DFT results

| compound | case | functional | remark | I$_{IR}$ per cell (E ⊥ surface) [km/mol] |
|---|---|---|---|---|
| OH-terminated α-cristobalite SiO$_{2}$(101) with 4.9 single Si-OH groups per nm² | band of the bend of CH bonded to two C and Ru (the 6th highest in wavenumber of 8 such; one mode per cell) at the reacting site after the step Ru(chd)(CO)3 → Ru(chd)(CO)2* + CO (chd = 1,3-cyclohexadiene), 1.6 nm² cell | rev-vdW-DF2 | not checked against measurements; the product may have lower forms | 0.0 |
| clean p(2×2)-reconstructed Si(100) surface with asymmetric dimers | band of the bend of CH bonded to two C and Hf (the 5th highest in wavenumber of 6 such; 2 modes per cell) at the reacting site after the step HfCp(NMe2)3 → Hf(C5H5)(NMe2)2* + NMe2*, 1.2 nm² cell | rev-vdW-DF2 | not checked against measurements; the product may have lower forms | 0.0 |
| Ir(111) + 1/4 ML O (fcc hollows, 2×2) | band of the skeletal bend at C bonded to three C and Ru (mixed with the Ru-C stretch of CH bonded to two C and Ru; the 4th highest in wavenumber of 4 such; one mode per cell) at the reacting site after the step Ru(EtCp)2 → C14H17Ru* + H* (Ru(EtCp)2 dissociates at a C-H bond of an ethyl's CH3), 1.0 nm² cell | GGA-PBEsol | not checked against measurements; the product may have lower forms | 0.1 |
| β-Si$_{3}$N$_{4}$(0001) with 6.0 NH$_{2}$/nm² and 6.0 NH/nm² | band of the wag of NH2 bonded to two Si (one mode per cell) at the reacting site after the step N-MoF5* + NH3 → N-MoF4(NH2)* + HF (earlier: MoF6 binds at N-H and loses F as HF; one surface proton had also moved), 1.5 nm² cell | rev-vdW-DF2 | not checked against measurements; the product may have lower forms | 12 |
| hydroxylated ($\bar{1}$11)-oriented monoclinic HfO$_{2}$ surface with 2.3 × 10¹⁴ terminal and 2.3 × 10¹⁴ bridging OH per cm² | band of the bend of OH bonded to two Hf (mixed with the antisymmetric Hf-O stretch of O bonded to two Hf; the 4th highest in wavenumber of 4 such; one mode per cell) at the reacting site after the step O-H* + Hf(OMe)4 → O-Hf(OMe)3* + MeOH, 1.3 nm² cell | r²SCAN+rVV10 | not checked against measurements; the product may have lower forms | 66 |
| Ru(0001), with a quarter layer of O in hcp hollows (2×2) | band of the symmetric C-H stretch of CH3 bonded to Al (one mode per cell) at the reacting site after the step AlMe3 → AlMe2* + Me*, 1.0 nm² cell | rev-vdW-DF2 | not checked against measurements; the product may have lower forms | 5.1 |
| hydroxylated α-Al$_{2}$O$_{3}$(0001) slab bearing 15.3 bridging OH per square nanometer of surface | band of the bend of OH bonded to two Al and Ru (mixed with the bend of OH bonded to two Al; the highest in wavenumber of 3 such; one mode per cell) at the reacting site after the step O-H* + Ru(EtCp)2 → O-Ru(EtCp)* + EtCpH, 1.4 nm² cell | GGA-PBEsol | not checked against measurements; the product may have lower forms | 12 |
| a-InGaZnO$_{4}$ (6.9 OH/nm²) | band of the Ga-O stretch of OH bonded to Ga (the lower in wavenumber of 2 such; one mode per cell) at the reacting site before the step O-H* + O-ZnEt* → (O)2Zn* + C2H6 (earlier: ZnEt2 binds at O-H and loses Et as C2H6), 1.2 nm² cell | r²SCAN+rVV10 | not checked against measurements; one small patch, and a learned potential made the glass | 19 |